First-principles data

crystal & space group & system & functional & net magnetic moment μ [μB per atom] \\
\hline
MgV₂O₅ (magnesium vanadium oxide) & Cmcm, No. 63 & P = 6 GPa & PBEsol & 0.25 \\